Computed values

Calculations on tetragonal Ca₃Sc₂O₆ [I4/mmm] (on the lattice of Ca3Al2O6) with DFT-r2SCAN yield a mean NN distance of 1.984 Å and an average Sc-site bond length (5 nearest neighbors) of 1.905 Å.
Calculations on trigonal HgZn₅S₃Se₃ [P3m1] with DFT-HSE06 yield a computed band-gap energy of 1.8 eV.
Calculations on cubic ordered Mg₀.₂₅Cd₀.₇₅Se [P-43m] (on the lattice of MgCd3S4) with SCAN yield a computed E_g (direct) of 1.852 eV.
With DFT-PBEsol, we obtain for tetragonal Li₂RbPSe₄ [I-42m] a conduction-band effective mass of 0.54 m_0.